Computed values

GGA-PBEsol gives the band of the antisymmetric C-H stretch of CH3 bonded to C (4 modes per cell) at the reacting site before the step O-H* + O-SiH2(NEt2)* → (O)2SiH2* + HNEt2 (earlier: SiH2(NEt2)2 binds at O-H and loses NEt2 as HNEt2) on amorphous InGaZnO4 slab bearing 6.9 OH per square nanometer of surface (cell covering 1.2 square nanometres) (remark: not checked against measurements; one small patch, and a learned potential made the glass; rough, from few k-points) a sum of the two in-plane components of the infrared intensity per cell of 45 km/mol.
RPBE//rev-vdW-DF2 predicts that the O-transfer step from adsorbed CCCH2CH2CH(O)CO to the Ir(100) surface, CCCH2CH2CH(O)CO* → CCCH2CH2CH(C)O* + O* has a forward barrier Ea,fwd, referenced to the adsorbed reactant of 1.45 eV.
HSE06 + transition-state theory with a kT/h prefactor gives a regular Si-Si bond near the SiO2/strained-Si0.75Ge0.25(001) interface (lattice-matched in plane to Si) (1.6 Å into the Si0.75Ge0.25 from interface 1, total charge 0, reaction: Si-Si + H2S → Si-SH + H-Si) (remark: one path at one site in one model; an end point may not be fully relaxed; more than one step, with one saddle converged; the reactants have a lower arrangement; not checked against measurements) an order of magnitude, log10(k/s⁻¹), of the forward rate with zero-point vibrational energy correction at 125 °C of -13.6 and an order of magnitude, log10(k/s⁻¹), of the forward rate with zero-point vibrational energy correction at 400 °C of -2.6.
harmonic transition-state theory on r²SCAN+rVV10//rev-vdW-DF2 predicts that the reaction ZrCp2Cl2* + Al(N(CH3)2)2* → ZrCp2Cl* + Al(N(CH3)2)2Cl* on Al-terminated D023-ZrAl3(110) (remark: the same calculation in rev-vdW-DF2 missed its lab check on barriers) has a log10 of the forward rate coefficient in s⁻¹ per surface site at 200 °C, for unit coverages of the reactants of 4.9, a log10 of the forward rate coefficient in s⁻¹ per surface site at 300 °C, for unit coverages of the reactants of 6.0, a log10 of the forward rate coefficient in s⁻¹ per surface site at 400 °C, for unit coverages of the reactants of 6.8 and a log10 of the backward rate constant in site⁻¹ s⁻¹ at 300 °C and unit coverages of 1.5.
LAK on r²SCAN geometries gives an O atom (bonded to 2 In and 2 Zn; 2.34 Å from the defect) at interstitial H (charge -1; as H on metal; nearest metals In at 1.8 Å, In at 2.1 Å, Zn at 2.2 Å, Zn at 2.4 Å and Zn at 3.2 Å) in amorphous In-Ga-Zn oxide (In:Ga:Zn = 1:1:4) (remark: such values missed their lab check; a learned potential made the glass; usually not the lowest form at this charge; the sign means little, as η is near 1) an electric quadrupole coupling constant C_Q of the O-17 nucleus of 2.14 MHz.
ωB97M-V//r²SCAN+rVV10 predicts that the reaction NH2* → NH2(g) (desorption of a radical) at a surface Si atom on 2×1-reconstructed 3C-SiC(001) surface, otherwise fully H-terminated (neighbouring Si capped by H, 1.52 nm² simulation cell) (remark: not checked against measurements) has an E_desorption of 4.50 eV.
DD-r²SCAN predicts that Sn on Hf's site next to interstitial Cu in monoclinic HfO2 [P21/c] (in its lowest form at each charge) (remark: not checked against measurements) has a (+/−) charge transition level above the VBM of 4.77 eV, a pressure coefficient of the (+1/-1) charge transition level with respect to the valence band edge of 41 meV/GPa and a pressure coefficient of the (+1/-1) transition level relative to the conduction band, as depth below the CBM of -34 meV/GPa.
PBEsol + defect scattering theory predicts that one added atom of titanium in Al3Ti [I4/mmm] (on the Al sublattice, displacing the host Al, D0_22 type) (remark: not checked against measurements; a host atom left its site as it relaxed) has a Δρ0,avg/c in the dilute limit of 34.5 μΩ cm per at.%.
rev-vdW-DF2//r²SCAN+rVV10 gives the ligand transfer F* + BBr3 → Br* + BFBr2, which hands Br to a top Al atom (originally bonded to 4 F and 2 O) on amorphous AlOF (simulation cell with a 1.39 nm² cross-section parallel to the surface) (remark: r2SCAN+rVV10 missed its lab check on barriers; a lower path may exist; one site of one small amorphous model; the saddle may be that of another motion; the starting site has a lower form) an activation energy from the adsorbed state of 0.85 eV, a TS energy relative to separated reactants of 0.48 eV and a reverse barrier from the adsorbed products of 0.27 eV.
rev-vdW-DF2 gives an ordered monolayer of the carboxylic acid C13H26O2 (R-COOH → RCOO* + H*, R = dodecyl, H* on a surface anion) on bare ZnO(10-10) in the wurtzite structure (molecules packed at 3.98 per nm², 2 to a cell) a N_gauche in the tails of 0 per cell, an average number of bonds to the surface of 1.5 per molecule and an average O(molecule)–Zn(surface) bond distance of 1.98 Å.
r²SCAN gives yttrium diffusion by exchange with a vacancy in Ta2C [P-3m1] (on the Ta sublattice, in a pair with one Ta vacancy) a μ(Y) at the transition state of 0.12 μB, a relaxation volume at the saddle point of 5.0 Å³, a shortest Y–C separation in the transition-state geometry of 2.34 Å and a shortest Y–Ta separation in the transition-state geometry of 2.88 Å.
HSE predicts that the aluminum-carbon pair (AlSi–CSi) in alpha-quartz SiO2 [P3221] (μ_tot(q = +1) = 2 μB, μ_tot(q = 0) = 1 μB) (remark: from an extrapolated curve; such values missed their lab check) has an energy released on relaxing charge state +1 from the equilibrium geometry of charge state 0 to its own of 0.83 eV and a SHR in charge state +1, from the geometry of charge state 0 of 18.
HSE gives a sulfur-for-oxygen substitution (SO) in monoclinic ZrO2 [P21/c] (charge -1, spin 1/2, on the O site with 3 Zr at a mean 2.09 Å, about C1 symmetry, nucleus: S with 4 Zr at 2.39 to 3.07 Å and 2 O at 2.69 to 2.72 Å, part of the defect, 2.42 Å from the atom with the most spin) (remark: the isotropic part lacks core polarization) an isotropic hyperfine parameter a for ³³S of -3.97 MHz and a b(³³S) [A∥ = a + 2b] of -0.19 MHz.
r²SCAN gives the calcium-nitrogen pair (CaY–NO) in cubic Y2O3 (charge +3, C1 symmetry, local vibrational mode: the 3rd highest of 3, mostly of atoms other than the defect's N) a mode kinetic energy fraction on O at 1.39 Å from the defect's N of 0.49, a mode kinetic energy fraction on O at 1.36 Å from the defect's N of 0.41 and a mode kinetic energy fraction on the defect N of 0.06.
transition-state theory on HSE06-D3(BJ)//r²SCAN+rVV10 with a ωB97M-V cluster correction predicts that the reaction Si-H* + SiH2Me2 → Si-SiHMe2* + H2 (ligand exchange on a hydrogen-ended surface) on H-saturated Si(100)-2×1 (two H per dimer, one on each Si) (calculated in a cell of 1.18 square nanometers) (remark: not checked against measurements) has a log10 of the pseudo-first-order rate constant (s⁻¹) for reaction of a free site with the gas at 1 Torr and 100 °C of -27.0, a log10 of the pseudo-first-order rate constant (s⁻¹) for reaction of a free site with the gas at 1 Torr and 200 °C of -20.8, a log10 of the pseudo-first-order rate constant (s⁻¹) for reaction of a free site with the gas at 1 Torr and 300 °C of -16.7, a log10 of the pseudo-first-order rate constant (s⁻¹) for reaction of a free site with the gas at 1 Torr and 400 °C of -13.7, a log10 of the rate constant (s⁻¹) for reaction from the adsorbed state at 100 °C of -20.5 and a log10 of the rate constant (s⁻¹) for reaction from the adsorbed state at 200 °C of -13.4.
ωB97X-D3(BJ) predicts that the reactant complex of the gas-phase protolysis Ta(NH2)2I3 + NH3 → Ta(NH2)3I2 + HI (singlet) has a S_rel (298 K, 1 bar, separated reactants as zero) of -152.2 J/(mol K) and a Hirshfeld charge of the first reactant fragment of -0.23 e.